Computed values

With r²SCAN, we obtain for the point defect $\mathrm{C_{Si}}$ in alpha-quartz silicon dioxide (in its lowest form at each charge) (remark: the supercell may bias an open shell's anisotropy; not checked against measurements) a slope of the formation energy with tensile biaxial strain in the (001) plane (charge +1, Fermi level at the valence band top) of 64 meV/%, a slope of the formation energy with tensile strain under uniaxial stress along [100] (charge +1, Fermi level at the valence band top, minimum over orientations) of 4 meV/% and a slope of the formation energy with tensile strain under uniaxial stress along [100] (charge +1, Fermi level at the valence band top, maximum over orientations) of 72 meV/%.

With DD-r²SCAN, we obtain for the point defect $\mathrm{V_{In}}$ in indium gallium zinc oxide (P2/m) (with its cations ordered, in its lowest form at each charge) (remark: a doubtful state; the supercell may bias an open shell's anisotropy; not checked against measurements) a slope of the formation energy with tensile biaxial strain in the (001) plane (charge 0) of 75 meV/% and a slope of the formation energy with tensile strain under uniaxial stress along [100] (charge 0) of 23 meV/%.

Calculations on the point defect $\mathrm{Cu_{Hf}}$ in ordered Hf$_{0.5}$Zr$_{0.5}$O$_{2}$ (Pc) (an ordered alloy, in its lowest form at each charge) with r²SCAN (remark: the supercell may bias an open shell's anisotropy; not checked against measurements) yield a slope of the formation energy with tensile biaxial strain in the (001) plane (charge -2, Fermi level at the valence band top) of 38 meV/% and a slope of the formation energy with tensile strain under uniaxial stress along [100] (charge -2, Fermi level at the valence band top) of 38 meV/%.

Calculations on the $\mathrm{Li_{Ga}}$-$\mathrm{Li_{Ga}}$ associate in β-gallia (C2/m) (in its lowest form at each charge) with DD-r²SCAN (remark: the pair may not be bound; the supercell may bias an open shell's anisotropy; not checked against measurements) yield a slope of the formation energy with tensile biaxial strain in the (001) plane (charge -3, Fermi level at the valence band top) of -122 meV/% and a slope of the formation energy with tensile strain under uniaxial stress along [100] (charge -3, Fermi level at the valence band top) of -31 meV/%.

Calculations on the point defect $\mathrm{Zr_{Al}}$ in alpha-aluminium oxide (in its lowest form at each charge) with r²SCAN (remark: the supercell may bias an open shell's anisotropy; not checked against measurements) yield a slope of the formation energy with tensile biaxial strain in the (001) plane (charge -1, Fermi level at the valence band top) of -508 meV/% and a slope of the formation energy with tensile strain under uniaxial stress along [100] (charge -1, Fermi level at the valence band top) of -179 meV/%.

Calculations on the $\mathrm{N_{O}}$-$\mathrm{V_{Mg}}$ associate in magnesia (in its lowest form at each charge) with HSE06 (remark: the supercell may bias an open shell's anisotropy; not checked against measurements) yield a slope of the formation energy with tensile biaxial strain in the (001) plane (charge +1, Fermi level at the valence band top, minimum over orientations) of -144 meV/%, a slope of the formation energy with tensile biaxial strain in the (001) plane (charge +1, Fermi level at the valence band top, maximum over orientations) of -56 meV/%, a slope of the formation energy with tensile strain under uniaxial stress along [110] (charge +1, Fermi level at the valence band top, minimum over orientations) of -69 meV/% and a slope of the formation energy with tensile strain under uniaxial stress along [110] (charge +1, Fermi level at the valence band top, maximum over orientations) of 9 meV/%.

With HSE06, we obtain for W on Hf's site in HfO2 (Pca21) (in its lowest form at each charge) (remark: the supercell may bias an open shell's anisotropy; not checked against measurements) a slope of the formation energy with tensile biaxial strain in the (001) plane (charge 0) of 51 meV/% and a slope of the formation energy with tensile strain under uniaxial stress along [100] (charge 0) of 22 meV/%.

Calculations on the $\mathrm{Mg_{Si}}$-$\mathrm{V_{N}}$ associate in beta-trisilicon tetranitride (in its lowest form at each charge) with r²SCAN (remark: the supercell may bias an open shell's anisotropy; not checked against measurements) yield a slope of the formation energy with tensile biaxial strain in the (001) plane (charge -2, Fermi level at the valence band top) of -169 meV/%, a slope of the formation energy with tensile strain under uniaxial stress along [100] (charge -2, Fermi level at the valence band top, minimum over orientations) of -130 meV/% and a slope of the formation energy with tensile strain under uniaxial stress along [100] (charge -2, Fermi level at the valence band top, maximum over orientations) of 9 meV/%.